Compound, Symmetry, Theory, Result
intermetallic CaRh2Sn4, #62, r²SCAN, N_3d(EF) of Ca in states/(eV·Ca atom) 0.20; N_4d(EF) of Rh in states/(eV·Rh atom) 0.30; N_5s(EF) of Sn in states/(eV·Sn atom) 0.040; N_5p(EF) of Sn in states/(eV·Sn atom) 0.24
copper ruthenium fluoride (Cu3RuF8), #4, r²SCAN+U, total magnetic moment per atom 0.25 μB/atom
CsAuF4, Immm, r²SCAN, 5p-projected electron count per Cs site in the occupied bands 6.0; barycentre of the filled part of the Cs 5p band referenced to the valence band edge Ev -5.05 eV; 5d-projected electron count per Au site in the occupied bands 8.6; barycentre of the filled part of the Au 5d band referenced to the valence band edge Ev -2.70 eV; 2p-projected electron count per F site in the occupied bands 5.6; barycentre of the filled part of the F 2p band referenced to the valence band edge Ev -2.59 eV
intermetallic Mg4In15Sn, #123, r²SCAN, reflectivity at 450 nm 90 %; reflectivity at 550 nm 90 %; reflectivity at 633 nm 91 %; reflectivity at 650 nm 91 %